Formula, Symmetry, Case, Method, Remark, Result, lab value
RhCoNiAl3, P4mm, "Cu(Rh), 1 in 4", SevenNet-l3i5 (machine-learned potential), -, substitution energy 1.46 eV, -
Sc4CS3, I4/mmm, "(100) surface, 5.0 Å film", HISS, -, density of states within about 0.2 eV of the Fermi level 0.351 states/eV per atom, -
Sr2CaIn2As4, C2/m, -, PBEsol, -, energy of mixing from Sr3In2As4 and Ca3In2As4 in the C2/m structure -6.604 meV/atom, -
TaMnRuGa, F-43m, -, PBEsol, -, density of states within about 0.4 eV of the Fermi level 0.845 states/eV per atom; spin polarisation near the Fermi level -60.27 %; largest spin moment on one atom 0.909 μB, -
TiNbZn4, F-43m, "neutral B interstitial, 24-atom cell, from the pure elements", PET-OMAD-S (machine-learned potential), -, formation energy 1.25 eV, -
Pb5STe4, C2/m, -, r2SCAN, doubtful, electron effective mass 0.17 m_e, -
MgCdHg3S5, R3m, -, HSEsol, -, electron effective mass 0.10 m_e, -
HfCl4 (hafnium tetrachloride), P2/c, -, PET-OMat-S+D3(BJ) (machine-learned potential), -, formation energy -2.14 eV/atom, "formation enthalpy = -991.9 kJ/mol, or -2.056 eV/atom (298 K)"
Ti2Ir2Co2ZnAl, P-4m2, "neutral Ir(Ti) (site 2 of 2), 32-atom cell", BEEF-vdW, -, density of states within about 0.4 eV of the Fermi level 0.498 states/eV per atom; spin polarisation near the Fermi level 31.89 %; net spin moment of the cell 5.23 μB; largest spin moment on one atom 0.939 μB, -
BSF, P21/m, "Se substituting for S, 1 in 16", r2SCAN+D3(BJ), -, lattice constant a 4.959 Å; lattice constant b 3.080 Å; lattice constant c 6.016 Å; mean distance from the doped site to its 3 nearest neighbours 2.107 Å; change in volume per atom 1.060 %, -
Ge2PtS2Te2, -, "neutral Ge(Pt) in a sheet, 35-atom cell", HSE06, -, computed widest gap near the Fermi level 1.134 eV; computed gap between filled and empty levels 1.134 eV, -
ordered GeSe0.75Te0.25, Pm, "neutral V(Se) (site 1 of 3), 32-atom cell, from the pure elements", rev-vdW-DF2, -, formation energy 2.27 eV, -
HfTiCu3, P4/nmm, "(100) surface plane, 6.3 Å film", r2SCAN, -, work function 3.82 eV, -
CaTaIr, P4/nmm, "(101) surface plane, 3.7 Å film", PBEsol, -, surface energy 1.65 J/m2, -
V2S3 (vanadium sesquisulfide), P-1, "Cl(S) (site 2 of 3), 1 in 18", PBEsol, -, substitution energy -0.02 eV, -
Pd6Ga6Al2Cd, R-3, -, optPBE-vdW, -, energy of mixing from Pd2Ga2Al and Pd2Ga2Cd in the P-3m1 structure -0.555 meV/atom, -
14H-lead(II) iodide, P3m1, "free-standing 2D crystal, 3 layers", rVV10, -, ionization potential 6.28 eV, -
Pt3Cu2, P4/m, "neutral V(Pt) (next to 6 Cu and 6 Pt), 30-atom cell", HSEsol, -, density of states within about 0.4 eV of the Fermi level 0.543 states/eV per atom, -
TaAl6, I4/mmm, -, PBEsol, -, volume 16.2 Å³/atom, -
V2NbTa2C5, R-3m, -, r2SCAN, -, lattice constant a 3.094 Å; lattice constant c 37.30 Å, -
Cu2HfSe2Te, C2/m, -, r2SCAN, -, formation energy -0.76 eV/atom, -
RaSr3S4, Cmmm, "neutral V(Ra), 32-atom cell", r2SCAN+D4, -, net spin moment of the cell 1.973 μB; largest spin moment on one atom 0.252 μB, -
Ir2RhGa6, P-3m1, "Cd substituting for Ga (next to 4 Ir), 1 in 24", r2SCAN, -, lattice constant a 4.163 Å; lattice constant c 10.18 Å; mean distance from the doped site to its 4 nearest neighbours 2.701 Å; change in volume per atom 0.968 %, -
TiCoGe, Pnma, "(100) surface plane, 9.2 Å film", r2SCAN, -, work function 2.87 eV, -